beta-gallium sesquioxide, defect pair of substitutional In on the Ga site and substitutional Li on the Ga site (In_{Ga}–Li_{Ga}), charge -1, spin 1/2, on the Ga site with 4 O at a mean 1.84 Å and the Ga site with 6 O at a mean 2.00 Å, about C1 symmetry, nucleus: Ga with 4 O at 1.78 to 1.88 Å, 3.23 Å from the atom with the most spin; PBEsol on HSE06 geometries (remark: the isotropic part lacks core polarization); ⁶⁹Ga isotropic hyperfine coupling -25.1 MHz; dipolar hyperfine coupling T(⁶⁹Ga) (A∥ = A_iso + 2T) 0.08 MHz
bare InP(110) surface with no adsorbates, band of the Mo-Cl stretch of Cl bonded to Mo (one mode per cell) at the reacting site after the step MoO2Cl2 → MoO2Cl* + Cl*, lateral cell size 1.5 nm²; r2SCAN+rVV10 (remark: the product may have lower forms); average length of the stretching bonds 2.236 Å; bond-projected interatomic force constant in Cartesian coordinates 17.5 eV/Å²
reaction Hf(HN(CH3)2)(NH2)(Cp)* → Hf(NH2)(Cp)* + HN(CH3)2* on Hf/N-terminated HfN(100); harmonic transition-state theory on r2SCAN+rVV10//rev-vdW-DF2 (remark: the same calculation in rev-vdW-DF2 missed its lab check on barriers); log10 of the forward rate coefficient in s⁻¹ at 200 °C 12.4; log10 of the forward rate coefficient in s⁻¹ at 300 °C 12.6; log10 of the forward rate coefficient in s⁻¹ at 400 °C 12.7; log10 of the site-normalized backward rate constant in s⁻¹ at unit coverages, 300 °C 4.6
a-Ga-Zn-O (cation ratio Ga:Zn = 1:5), Ga atom (bonded to 4 O; 3.68 Å from the defect) at an O vacancy holding one H (charge -1; as H on metal; the missing O was bonded to 1 Ga and 3 Zn; nearest metals Ga at 1.6 Å, Zn at 1.8 Å, Zn at 2.1 Å, Zn at 2.7 Å and Ga at 3.2 Å); r2SCAN meta-GGA (remark: such values missed their lab check; a learned potential made the glass; metals trap two of the electrons, and in HSE06 such forms are almost never as stable as charge +1); ⁷¹Ga QCC (C_Q) -11.3 MHz; asymmetry parameter η of the electric field gradient tensor 0.40
NiCl₂* → NiCl* + Cl* on Ni-precovered Ni/Si-terminated NiSi(111) (7.8 Ni/nm²), simulation cell of 1.16 nm² in the surface plane; rev-vdW-DF2 (remark: this method missed its lab check on clean surfaces' barriers; it may split as it lands; the barrier may be too high, as the path starts above the reactants' lowest state; the saddle has no imaginary mode on a rigid slab); E_TS − E_IS, with the adsorbed reactant as initial state 0.26 eV
amorphous phase of As₂Se₃, reaction As-Se + H2 → As-H + H-Se of one molecule with one As-Se bond, for one 2.67 Å As–Se bond chosen for its low-energy transition state, attacked As coordinated by 3 Se, leaving Se by 2 As, As–Se–As angle 108°; r2SCAN+rVV10 (remark: a learned potential made the glass); calculated gamma-point energy gap of the simulation cell before exposure to the molecule 1.53 eV; calculated Γ-point band gap of the supercell in the pre-reaction complex 1.52 eV; calculated zone-center band gap of the transition-state supercell 1.44 eV; calculated zone-center band gap of the reacted supercell 1.53 eV
near-interfacial V_O in an amorphous La₂O₃/SiO₂ bilayer, both layers amorphous, interface 2, depth 0.8 Å into a-La₂O₃, CN(La) = 3, CN(Si) = 1; HSE06 hybrid DFT (remark: one site in one model; the defect moves or rebonds away from this site; not converged with the cell's size; this method missed its lab check; includes rebonding); vertical trap level E_T − E_V(a-La₂O₃) for charge 0 → +1 0.46 eV; ΔQ between the relaxed geometries of charge states +1 and 0 15.8 amu^½ Å
silylation channel of the gas-phase WO₂Cl₂ + SiHCl₃ reaction leading to WO₂(SiCl₃)Cl + HCl; CCSD(T)//ωB97X-D3(BJ) (remark: not checked against measurements; its basis overbinds saddles with such heavy atoms, so the barrier is probably too low); ΔH‡ (298 K, singlet path, vs. separated reactants) 180.8 kJ mol⁻¹
m-zirconium(IV) oxide, substitutional Ru on the Zr site (Ru_{Zr}), charge -3, spin 1/2, about C1 symmetry, nucleus: Zr with 7 O at 1.98 to 2.30 Å, 3.65 Å from the atom with the most spin; HSE06 hybrid DFT (remark: not checked against measurements; this charge is never the stable one; the sign means little, as η is near 1); e²qQ/h (⁹¹Zr) -35.1 MHz; η_Q 0.98
zinc-blende gallium(III) antimonide (space group F4̄3m), substitutional Ni on the Ga site (Ni_{Ga}), M_tot = 2 μ_B at q = -1, M_tot = 1 μ_B at q = -2; DD-r2SCAN (remark: such values missed their lab check); vertical defect-to-conduction-band transition energy, initial charge -2 0.12 eV; vertical photoluminescence energy for hole capture at charge -2 0.58 eV
a single In adatom on bare CoSi2(111), ending in a Si-Co-Si trilayer; r2SCAN+rVV10; adatom–Si bond length (shortest) at the most stable site 2.80 Å; Δz from the clean surface's topmost atom, at the most stable binding site 1.64 Å; Bader charge in the ground-state adsorption site 0.44 e; adatom local spin magnetic moment, magnitude, by Hirshfeld analysis at the energetically most favorable site 0.00 μB
substitutionally Cl-doped MgZnO₂ (Pmc21, 3.12% of O sites, 1.3×10²¹ cm⁻³), ordered alloy, periodic array of neutral dopants, site beside 2 Mg and 2 Zn, at the undoped r2SCAN lattice, site symmetry m, no spin-orbit coupling; r2SCAN meta-GGA (remark: not checked against measurements; another form is close in energy, and other methods may prefer it); E_F relative to the CB edge 1.074 eV
C interstitial defect in the vicinity of the nitrided SiO₂/4H-SiC{0001} polar-face interface, 1.8 Å into the amorphous SiO2 from interface 1, the Si face, (0001), of 4H-SiC against nitrided SiO2, bonded to 1 C + 1 H at charge +2, bonded to 1 C + 2 Si at charge -2; HSE06 hybrid DFT (remark: one site in one model; the defect moves or rebonds away from this site); total spin magnetic moment (q = +1) 1 μB; distance from the C atom to its nearest bonded neighbor, H, in the +1 charge state 1.088 Å; partial charge of the carbon atom from intrinsic atomic orbitals, charge state +1 -0.41 e; largest atomic Hirshfeld spin population, on C, charge state +1 0.65 μB
amorphous SiO₂ surface bearing 4.1 OH per square nanometre, etch step (*O)2Si(OH)2 + HF(g) + NH3(g) → (*O)SiF(OH)2 + *OH + NH3(g) (HF breaking the Si-O back bond, with NH3 as the proton's relay), starting geometry around one Si atom: Si-O bonds of 1.60, 1.63, 1.64 and 1.64 Å, in a cell of 1.45 nm²; r2SCAN+rVV10 (remark: not checked against measurements; one patch of a glass that a learned potential made; one site of one small amorphous model; the surface is metastable, as it has a lower form); reaction energy ΔE = E(separated products) − E(separated reactants) -0.58 eV; reaction energy from the separated reactants to the separated products, at the best site found -0.83 eV; reaction energy from the separated reactants to the adsorbed products, before desorption -1.32 eV
Pd2Al3 (space group P-3m1), O at a vacancy of Pd near Pd on Al's site, replacing one 2d Al atom; r2SCAN meta-GGA; Ω_rel (supercell size: 180 sites) -6.1 Å3; d_min(defect–Al) 1.89 Å; QTAIM charge of the O defect atom -1.86 e
inward migration of O at the Si-terminated h-MoSi₂(101̄1) surface, 4 O adatoms per cell (5.6 per nm²), the least tightly bound one going from its lowest-energy adsorbed state to its lowest-energy absorbed state up to 2.15 Å deep, the rest staying on the surface; rev-vdW-DF2 (remark: not checked against measurements; rough, as the saddle is mainly a motion of other atoms; the saddle leads to a state with a displaced host atom); zero-point vibrational energy (ZPVE) correction to the barrier height -0.04 eV; attempt frequency at 300 °C 9.3e+12 s⁻¹
amorphous phase of HfSiO₄, reaction Si-O + NH3 → Si-NH2 + H-O of one molecule with one Si-O bond, single Si–O bond (1.59 Å) selected for a low-lying transition state, with the Si under attack coordinated by 4 O and the leaving O coordinated by 1 Si + 1 Hf, angle to the bond 117°, reactant complex (molecule adjacent, unreacted); r2SCAN+rVV10 (remark: a learned potential made the glass; other bonds change too); separation between the Si under attack and the departing O 1.61 Å; Si–N distance (attacked atom to the molecule's N) 3.11 Å; interatomic distance between the reacting molecule's N and the migrating H 1.03 Å; distance between the leaving-group oxygen and the transferring hydrogen 1.85 Å
Ti_i in CDO (SiCOH), CH3/Si = 2/3, E_F halfway between the valence and conduction band edges; PBEsol on r2SCAN geometries (remark: not checked against measurements; the glass is a bond-switching model; a higher charge may be more stable); preferred charge state 1 e
cyclo[CH(CH3)CH2CH2CH2CH2] adsorbed on Rh(100); detailed balance with unit sticking on rev-vdW-DF2 (remark: this method missed its lab check on binding energies); desorption rate constant at 200 °C, log10(k/s⁻¹) 8.2; desorption rate constant at 300 °C, log10(k/s⁻¹) 9.6; desorption rate constant at 400 °C, log10(k/s⁻¹) 10.6
zinc-blende SiGe, germanium divacancy (V_{Ge}–V_{Ge}), ordered-alloy cell, N↑ − N↓ equivalent to 0 μB with defect charge 0 and 1 μB with defect charge -1; HSE06 hybrid DFT (remark: the same atoms are lower as another defect; the spin is unsure; may be a broken-symmetry spin state; such values missed their lab check); free-to-bound emission linewidth at 0 K (electron capture in charge state 0) 0.13 eV; spectral width of the emission at T = 0 K (h⁺ capture, initial q = -1) 0.08 eV
tungsten mononitride (space group Pm3̄m), substitutional La on the W site (La_{W}); r2SCAN meta-GGA (remark: not checked against measurements); defect formation energy of dissolved La, chemical potentials fixed by bulk La and bulk W 4.18 eV
AlSc (space group Pm3̄m), vacancy-assisted In migration, begun from In on an Sc site and an Sc vacancy, lowest pair configuration with In relocated to an Al site; RPBE on r2SCAN geometries (remark: not checked against measurements; the host rearranges differently round the pair and the lone vacancy); E_b(solute–vacancy), with E_b > 0 for attraction 0.24 eV
Al vacancy near the interface of SiO₂ on the polar faces of Al₀.₂₅Ga₀.₇₅N, 3.9 Å into the Al₀.₂₅Ga₀.₇₅N from interface 2 (N-face (0001̄) Al₀.₂₅Ga₀.₇₅N against SiO₂), site bonded to 4 N; TASK (remark: one site in one model; not converged with the cell's size; the same calculation in HSE06 missed its lab check); E_t − E_v (0/-2), Al₀.₂₅Ga₀.₇₅N 1.15 eV
bixbyite diindium trioxide (space group Ia3̄), defect pair of substitutional Ga on the In site and substitutional Mo on the In site (Ga_{In}–Mo_{In}), q = +3, 6-fold coordinated In site, host In–O bond lengths 2.13–2.23 Å; r2SCAN meta-GGA (remark: such values missed their lab check); initial-state O 1s core-level binding energy shift relative to the pristine crystal for an atom 1.1 Å from the defect center 2.16 eV; initial-state O 1s BE shift vs. pristine bulk (one atom at 2.5 Å from the defect center, lower-valued of 2 distinct environments there) 1.15 eV; initial-state chemical shift of the oxygen 1s binding energy, referenced to the perfect lattice, for the atom with the higher value of 2 distinct kinds lying 2.5 Å from the centre of the defect 2.09 eV; initial-state O 1s BE shift vs. pristine bulk (one atom at 2.6 Å from the defect center, lower-valued of 2 distinct environments there) 0.96 eV; initial-state chemical shift of the oxygen 1s binding energy, referenced to the perfect lattice, for the atom with the higher value of 2 distinct kinds lying 2.6 Å from the centre of the defect 2.14 eV; initial-state O 1s core-level binding energy shift relative to the pristine crystal for an atom 2.7 Å from the defect center 0.89 eV